r²SCAN ΔSCF on r²SCAN+rVV10 geometries gives an O atom (in HO2; bonded to H and O, and to La of the surface; donating an H bond to O) of the adsorbed product of the step OH* + H2O2 → OOH* + H2O on hydroxylated hexagonal La2O3(0001) (10.0 OH/nm²) (coverage 0.83 × 10¹⁴ cm⁻²) (remark: not checked against measurements; one of several forms of this termination; the surface is metastable, as it has a lower form; the product may have lower forms; a little less sure, as it converged slowly) an O 1s XPS chemical shift vs. O bonded to both H and O in the free H2O2 molecule of -4.49 eV and a core-hole screening contribution to the O 1s binding-energy shift relative to O bonded to H and O in gaseous H2O2 of -2.89 eV. HSE06 ΔSCF on r²SCAN geometries predicts that Ti_Hf–Sc_Hf in ordered Hf0.5Zr0.5O2 (space group Pc) (polar orthorhombic phase, Hf and Zr in alternate (001) planes, charge -1, atom: O with 1 Ti at 1.83 Å, 1 Zr at 2.23 Å and 1 Sc at 2.27 Å, 1.8 Å from the defect) (remark: such values missed their lab check) has an oxygen 1s core-electron binding energy minus its value at the same site in the defect-free lattice of -0.20 eV and an O 1s binding energy minus its site-averaged value in the defect-free lattice of -0.44 eV. HSE06 ΔSCF on r²SCAN geometries predicts that an O atom (neighbours Ga at 1.84 Å (which has 4 O), Ga at 1.86 Å (4 O), Ga at 2.00 Å (4 O); 3.69 Å from the defect) at interstitial H (charge -1; as H on metal; nearest metals Ga at 1.7 Å, Zn at 1.8 Å, Ga at 2.7 Å, Ga at 3.1 Å and In at 3.2 Å) in amorphous mixed oxide of indium, gallium and zinc in the atomic proportions 2:3:1 (remark: not checked against measurements; a learned potential made the glass; usually not the lowest form at this charge; without the cell's charged background, about 0.2 eV higher per unit of positive charge) has an O 1s core-level binding energy shift relative to the O average in the defect-free film of 0.58 eV. HSE06 ΔSCF predicts that an O atom (bonded to 1 Zn at 1.97 Å and 3 Hf at 2.00 to 2.58 Å; 3.6 Å from the defect's centre; 1.6 Å into the amorphous HfO2 from the interface) at an O vacancy (charge +2; 1.1 Å into the amorphous HfO2 from the interface) in a stack of a-HfO2 on a-InGa3Zn2O8 (remark: atoms' shifts narrowly missed their lab check; one small model of the interface; includes a wider rearrangement of the stack) has an O 1s BE shift vs. the same atom without the defect of 0.70 eV. PBEsol ΔSCF on r²SCAN geometries gives an O atom (bonded to 1 Hf at 1.97 Å and 2 Mo at 2.00 to 2.08 Å; 4.1 Å from the defect's centre; 1.2 Å outside the electrode's outer plane) at Al on Hf's site (3.3 Å into the monoclinic HfO2(010) from the electrode's outer plane) in a stack of Mo(110)/monoclinic HfO2(010)/Mo(110) with an excess of 5.6 O atoms nm⁻² (remark: atoms' shifts narrowly missed their lab check; one small model of the interface; atoms move off their sites; the shift's zero is unsure by a few tenths of an eV) an O 1s binding energy shift referenced to the average in defect-free monoclinic HfO2(010) at 3–5.5 Å from the metal of -0.12 eV, an initial-state O 1s binding-energy shift with respect to the mean peak position 3–5.5 Å from the metal in monoclinic HfO2(010) without the defect of 0.52 eV and a final-state relaxation contribution to the O 1s binding energy shift relative to the average for atoms 3 to 5.5 Å from the metal in pristine monoclinic HfO2(010) of -0.64 eV. r²SCAN ΔSCF gives the O atom (of those within 4 Å) whose 1s level changes most at an O vacancy holding one H (charge +1) in amorphous indium zinc oxide with an atomic In:Zn ratio of 1:1 (remark: not checked against measurements; a learned potential made the glass; without the cell's charged background, about 0.2 eV higher per unit of positive charge; some sites aren't minima in HSE06; some sites include a lasting rearrangement of the glass) an O 1s BE shift vs. the defect-free film's O mean (average of 21 sites) of 0.07 eV, an O 1s binding energy minus its mean over O atoms in the defect-free film, lowest of 21 sites of -0.44 eV, an O 1s binding energy minus its mean over O atoms in the defect-free film, highest of 21 sites of 0.38 eV, a ΔBE(O 1s) vs. the defect-free film's O mean, avg. of the 7 sites bonded to 2 In + 2 Zn of 0.06 eV, a ΔBE(O 1s) vs. the defect-free film's O mean, avg. of the 7 sites bonded to 3 In + 1 Zn of 0.21 eV and a ΔBE(O 1s) vs. the defect-free film's O mean, avg. of the 3 sites bonded to 1 In + 3 Zn of 0.15 eV. HSE06 ΔSCF on r²SCAN+rVV10 geometries gives an O atom (in C2CoNO3; bonded to C; one of 2 alike) of the adsorbed product of the step Co(CO)3(NO) → Co(CO)2(NO)* + CO on (-111)-oriented monoclinic HfO2 after surface hydroxylation (2.3 × 10¹⁴ terminal and 2.3 × 10¹⁴ bridging OH groups/cm²) (coverage 0.76 × 10¹⁴ cm⁻²) (remark: not checked against measurements; the product may have lower forms; less sure, as electrons probably drifted into a level that the hole pulls down) a chemical shift ΔEb of the oxygen 1s binding energy relative to oxygen bonded to carbon in Co(CO)3(NO) vapour of -1.73 eV. LAK ΔSCF on r²SCAN geometries gives an O atom (neighbours In at 2.07 Å (which has 5 O), In at 2.13 Å (5 O), In at 2.15 Å (6 O)) in amorphous indium zinc oxide with an atomic In:Zn ratio of 2:1 (defect-free, melt-quenched sample 3) (remark: not checked against measurements; a learned potential made the glass) an O 1s core-level binding energy shift relative to the O average in the defect-free film of -0.22 eV. r²SCAN ΔSCF predicts that an O atom (of a hydroxyl; neighbours Ga at 2.06 Å (which has 5 O), In at 2.12 Å (5 O); H at 0.993 Å; 0.99 Å from the defect) at interstitial H (charge -1; as a hydroxyl; nearest metals Ga at 2.4 Å, In at 2.4 Å, Ga at 2.5 Å, Zn at 2.6 Å and Ga at 2.7 Å) in amorphous mixed oxide of indium, gallium and zinc in the atomic proportions 1:4:1 (remark: a learned potential made the glass; metals trap two of the electrons, and in HSE06 such forms are almost never as stable as charge +1; without the cell's charged background, about 0.2 eV higher per unit of positive charge) has an O 1s core-level binding energy shift relative to the O average in the defect-free film of 0.50 eV. r²SCAN ΔSCF on HSE06 geometries gives an O atom (bonded to 3 Hf at 2.06 to 2.24 Å; 1.9 Å into the amorphous HfO2 from the interface) in a stack of a-HfO2 on a-InGaZnO4 (remark: atoms' shifts narrowly missed their lab check; one small model of the interface) an O 1s core-level shift with respect to the mean binding energy in the a-HfO2 interior of 0.30 eV. HSE06 ΔSCF gives an O atom (bonded to 3 Si at 1.75 to 1.81 Å; 2.5 Å from the defect's centre; 0.4 Å into the Si from the interface) at interstitial H (charge +1; 0.1 Å into the amorphous SiO2 from the interface) in a stack of SiO2 film on the Si(110) substrate (remark: atoms' shifts narrowly missed their lab check; one small model of the interface) an O 1s BE shift vs. the same atom without the defect of 2.27 eV. PBEsol ΔSCF on r²SCAN geometries gives P on Si's site next to a vacancy of O in HfSiO4 (space group I41/amd) (charge -3, atom: O with 1 P at 1.71 Å and 2 Hf at 2.14 to 2.31 Å, 1.5 Å from the defect) (remark: such values missed their lab check) an O 1s BE shift vs. pristine crystal of -1.36 eV. LAK ΔSCF on r²SCAN geometries gives an O atom (neighbours In at 2.05 Å (which has 6 O), In at 2.12 Å (6 O), In at 2.17 Å (6 O), In at 2.65 Å (5 O); 2.75 Å from the defect) at an O vacancy (charge 0; the missing O was bonded to 2 In and 1 Ga; nearest metals In at 1.6 Å, Ga at 1.7 Å, In at 2.6 Å, In at 3.3 Å and In at 3.6 Å) in amorphous indium gallium oxide with an atomic In:Ga ratio of 2:1 (remark: not checked against measurements; a learned potential made the glass) an O 1s core-level binding energy shift relative to the O average in the defect-free film of -0.24 eV. PBEsol ΔSCF on HSE06 geometries gives an O atom (bonded to 1 Si at 1.63 Å and 1 Al at 1.69 Å with an angle of 124°; 4.7 Å from the defect's centre; 0.8 Å into the amorphous SiO2 from the interface) at interstitial H (charge -1; 2.2 Å into the amorphous Al2O3 from the interface) in a stack of amorphous Al2O3 on amorphous SiO2 (remark: atoms' shifts narrowly missed their lab check; one small model of the interface; includes a wider rearrangement of the stack; includes this model's interface dipole) an O 1s core-electron binding energy shift (ΔCEBE), zeroed at the interior average of the amorphous Al2O3 film without the defect of -0.35 eV, an initial-state O 1s CLS vs. the mean line of the defect-free a-Al2O3 interior of -0.68 eV and a screening contribution to the O 1s binding-energy shift with respect to the average inside the a-Al2O3 without the defect of 0.33 eV. HSE06 ΔSCF on r²SCAN geometries gives an O atom (neighbours Zn at 1.93 Å (which has 4 O), Zn at 2.01 Å (3 O), Ga at 2.02 Å (4 O), Zn at 2.02 Å (4 O); 2.64 Å from the defect) at an O vacancy (charge 0; the missing O was bonded to 2 In, 1 Ga and 1 Zn; nearest metals In at 1.7 Å, Zn at 1.9 Å, Ga at 2.1 Å, In at 2.7 Å and Zn at 3.7 Å) in amorphous mixed oxide of indium, gallium and zinc in the atomic proportions 2:1:3 (remark: not checked against measurements; a learned potential made the glass) an O 1s core-level binding energy shift relative to the O average in the defect-free film of -0.02 eV. r²SCAN ΔSCF gives an O atom (neighbours Zn at 1.93 Å (which has 4 O), Zn at 2.03 Å (4 O), Zn at 2.11 Å (4 O), In at 2.15 Å (5 O); 2.37 Å from the defect) at an O vacancy with one H 3.5 Å away (charge -1; as H on metal; the missing O was bonded to 1 In and 3 Zn; the metals nearest to the vacant site are Zn at 1.5 Å, Zn at 2.0 Å, Zn at 2.1 Å, In at 2.1 Å and In at 3.5 Å) in amorphous indium zinc oxide with an atomic In:Zn ratio of 1:3 (remark: not checked against measurements; a learned potential made the glass; it may ionize in a larger cell; metals trap two of the electrons, and in HSE06 such forms are almost never as stable as charge +1; without the cell's charged background, about 0.2 eV higher per unit of positive charge) an O 1s core-level binding energy shift relative to the O average in the defect-free film of -0.32 eV. HSE06 ΔSCF gives an O atom (bonded to 3 Al at 1.73 to 2.06 Å; 4.7 Å from the defect's centre; 4.2 Å into the amorphous Al2O3 from the other interface) at an O vacancy (charge 0; 3.3 Å into the amorphous Al2O3 from the interface) in a stack of a-Al2O3 on a-In3GaZn2O8 (remark: atoms' shifts narrowly missed their lab check; one small model of the interface) an O 1s BE shift vs. the same atom without the defect of -0.06 eV. PBEsol ΔSCF on r²SCAN geometries predicts that O_i–Hf_Al in corundum (alumina) (charge -1, atom: O with 3 Al at 1.87 to 2.01 Å, 1 Hf at 1.98 Å and 4 O at 2.14 to 2.42 Å, part of the defect) (remark: such values missed their lab check) has an O 1s BE shift vs. pristine crystal of -1.74 eV. r²SCAN ΔSCF gives an O atom (bonded to 2 Hf at 1.97 to 2.12 Å and 1 La at 2.25 Å; bonded to the added La; 4.4 Å into the monoclinic HfO2(010) from the electrode's outer plane) at La on Hf's site (2.8 Å into the monoclinic HfO2(010) from the electrode's outer plane) in a stack of monoclinic HfO2(010) sandwiched between TiN(001) electrodes with an excess of 3.7 O atoms/nm² (remark: atoms' shifts narrowly missed their lab check; one small model of the interface) an O 1s BE shift vs. the same atom without the defect of -0.50 eV. r²SCAN ΔSCF on r²SCAN+rVV10 geometries predicts that an O atom (in CO; bonded to C) of the adsorbed product of the step CoCp(CO)2 → Co(C5H5)(CO)* + CO* on pristine Cu(111) (coverage 1.14 × 10¹⁴ cm⁻²) (remark: not checked against measurements; not fully relaxed in its magnetic state; the product may have lower forms) has a ΔEB(O 1s) + Φ(adsorbate-free surface), relative to gaseous (C5H5)Co(CO)2, O bonded to C of -2.77 eV, an initial-state part of the O 1s shift (relative to O bonded to C in gaseous CoCp(CO)2, after adding the adsorbate-free surface's work function) of 0.65 eV and a final-state (screening) part of the O 1s shift (relative to O bonded to C in gaseous CoCp(CO)2, after adding the adsorbate-free surface's work function) of -3.42 eV. r²SCAN ΔSCF on r²SCAN+rVV10 geometries predicts that an O atom (bonded to H and C, and to Ti of the surface; donating an H bond to F) of intact adsorbed EtOH on fluorinated anatase TiO2(101), with 5.2 terminal F and 5.2 bridging F per nm² (coverage 0.86 × 10¹⁴ cm⁻²) (remark: not checked against measurements) has an O 1s chemical shift relative to O bonded to H and C in ethanol vapour of 0.84 eV, an initial-state part of the O 1s shift (relative to O bonded to H and C in gaseous EtOH) of 3.09 eV and a final-state (screening) part of the O 1s shift (relative to O bonded to H and C in gaseous EtOH) of -2.25 eV. HSE06 ΔSCF on r²SCAN geometries gives an O atom (neighbours Zn at 1.91 Å (which has 4 O), Zn at 1.94 Å (5 O), In at 2.07 Å (5 O), In at 2.34 Å (6 O)) in amorphous indium zinc oxide with an atomic In:Zn ratio of 5:1 (defect-free, melt-quenched sample 5) (remark: not checked against measurements; a learned potential made the glass) an O 1s core-level binding energy shift relative to the O average in the defect-free film of 0.08 eV. r²SCAN ΔSCF gives an O atom (neighbours Ga at 1.84 Å (which has 4 O), Ga at 1.92 Å (5 O), Ga at 2.01 Å (6 O); 2.8 Å from the defect) at an O vacancy holding one H (charge -1; as H on metal; the missing O was bonded to 3 Ga; nearest metals Ga at 1.9 Å, Ga at 2.1 Å, Ga at 2.2 Å, Ga at 3.2 Å and Ga at 3.3 Å) in amorphous indium gallium oxide with an atomic In:Ga ratio of 1:5 (remark: not checked against measurements; a learned potential made the glass; metals trap two of the electrons, and in HSE06 such forms are almost never as stable as charge +1; without the cell's charged background, about 0.2 eV higher per unit of positive charge) an O 1s core-level binding energy shift relative to the O average in the defect-free film of -0.40 eV. r²SCAN ΔSCF gives an O atom (neighbours Ga at 1.90 Å (which has 5 O), Zn at 1.95 Å (4 O), In at 2.13 Å (5 O), Zn at 2.48 Å (4 O); 2.6 Å from the defect) at an O vacancy holding two H (charge 0; as two H on metals; the missing O was bonded to 3 In and 1 Zn; nearest metals Zn at 2.3 Å, In at 2.3 Å, In at 2.4 Å, In at 2.5 Å and In at 3.0 Å) in amorphous mixed oxide of indium, gallium and zinc in the atomic proportions 1:3:6 (remark: not checked against measurements; a learned potential made the glass) an O 1s core-level binding energy shift relative to the O average in the defect-free film of -0.36 eV. PBEsol ΔSCF on HSE06 geometries predicts that an O atom (bonded to 1 H at 0.96 Å, 2 Zn at 1.96 to 2.07 Å and 1 In at 2.21 Å; bonded to the added H; 2.9 Å into the amorphous InGaZn4O7 from the interface) at Mg on Zn's site with added H (charge +1; 2.2 Å into the amorphous InGaZn4O7 from the interface) in a stack of amorphous Al2O3 on amorphous InGaZn4O7 (remark: atoms' shifts narrowly missed their lab check; one small model of the interface) has an O 1s BE shift vs. the same atom without the defect of 2.03 eV, a ΔEB^initial(O 1s) vs. the same atom without the defect of 1.16 eV and a core-hole screening contribution to the O 1s shift with respect to the same atom in the absence of the defect of 0.87 eV. HSE06 ΔSCF on r²SCAN+rVV10 geometries predicts that an O atom (in C4H10AlO; bonded to C and Al, and to Ga of the surface; accepting an H bond from O) of the adsorbed product of the step O-H* + AlMe2(OiPr) → O-AlMe(OiPr)* + CH4 on hydroxylated (010) surface of β-Ga2O3 with OH densities of 5.8 nm⁻² (terminal) and 5.8 nm⁻² (bridging) (coverage 0.73 × 10¹⁴ cm⁻²) (remark: not checked against measurements; the product may have lower forms) has an O 1s core-level shift (CLS) referenced to the O with bonded neighbors C and Al in the free Me2Al(OiPr) molecule of -0.19 eV. HSE06 ΔSCF on r²SCAN geometries gives an O atom (neighbours Ga at 1.77 Å (which has 3 O), Zn at 1.98 Å (4 O), Zn at 2.04 Å (4 O); 3.35 Å from the defect) at an O vacancy (charge +2; the missing O was bonded to 1 Ga and 2 Zn; nearest metals Zn at 1.7 Å, Ga at 2.6 Å, Zn at 3.1 Å, Zn at 3.2 Å and Ga at 3.3 Å) in amorphous gallium zinc oxide with an atomic Ga:Zn ratio of 1:2 (remark: not checked against measurements; a learned potential made the glass; without the cell's charged background, about 0.2 eV higher per unit of positive charge) an O 1s core-level binding energy shift relative to the O average in the defect-free film of 0.62 eV. HSE06 ΔSCF on r²SCAN geometries predicts that an O atom (neighbours In at 2.05 Å (which has 4 O), In at 2.15 Å (5 O), In at 2.27 Å (5 O); 2.35 Å from the defect) at an O vacancy (charge +2; the missing O was bonded to 2 In and 2 Zn; nearest metals Zn at 2.2 Å, In at 2.5 Å, Zn at 2.6 Å, In at 2.6 Å and Zn at 3.3 Å) in amorphous In-Zn oxide (In:Zn = 1:2) (remark: not checked against measurements; a learned potential made the glass; without the cell's charged background, about 0.2 eV higher per unit of positive charge) has an O 1s core-level binding energy shift relative to the O average in the defect-free film of 0.06 eV. PBEsol ΔSCF on HSE06 geometries gives an O atom (bonded to 2 Al at 1.77 to 1.79 Å and 1 In at 2.01 Å; bonded to the added In; 0.7 Å into the amorphous Al2O3 from the interface) at In on Al's site (charge 0; 1.4 Å into the amorphous Al2O3 from the interface) in a stack of amorphous Al2O3 on amorphous InGaZnO4 (remark: atoms' shifts narrowly missed their lab check; one small model of the interface; includes a wider rearrangement of the stack; atoms move off their sites) an O 1s core-electron binding energy shift (ΔCEBE), zeroed at the interior average of the amorphous Al2O3 film without the defect of 0.03 eV, an initial-state O 1s CLS vs. the mean line of the defect-free a-Al2O3 interior of 0.43 eV and a screening contribution to the O 1s binding-energy shift with respect to the average inside the a-Al2O3 without the defect of -0.40 eV. r²SCAN ΔSCF gives an O atom (of a hydroxyl; neighbours Zn at 1.89 Å (which has 4 O), Zn at 1.97 Å (5 O); H at 0.968 Å; 0.97 Å from the defect) at interstitial H (charge -1; as a hydroxyl; nearest metals Zn at 2.4 Å, Zn at 2.5 Å, Ga at 2.9 Å, Ga at 3.2 Å and In at 3.3 Å) in amorphous mixed oxide of indium, gallium and zinc in the atomic proportions 3:1:2 (remark: a learned potential made the glass; it may ionize in a larger cell; metals trap two of the electrons, and in HSE06 such forms are almost never as stable as charge +1; includes a lasting rearrangement of the glass; without the cell's charged background, about 0.2 eV higher per unit of positive charge) an O 1s core-level binding energy shift relative to the O average in the defect-free film of 1.20 eV. PBEsol ΔSCF on r²SCAN+rVV10 geometries gives an O atom (in C2H3O2; bonded to C, and to Y of the surface) of reacted acetic acid (split into C2H3O2 (on Y) and H (on O)) on Y2O3(111) (bixbyite, fluorinated, bridging F at 3.1 nm⁻²) (coverage 0.52 × 10¹⁴ cm⁻²) (remark: not checked against measurements; other products may be lower) a chemical shift ΔEb of the oxygen 1s binding energy relative to oxygen bonded to carbon in AcOH vapour of -1.42 eV. RPBE ΔSCF on r²SCAN+rVV10 geometries predicts that an O atom (bonded to H and O, and to Co of the surface) of intact adsorbed H2O2 on pristine Co(0001) (coverage 1.19 × 10¹⁴ cm⁻²) (remark: not checked against measurements; at best metastable, as a reacted form is lower) has an O 1s core-level shift relative to O bonded to H and O in gas-phase H2O2 (adsorbate-free surface's work function added) of -3.28 eV.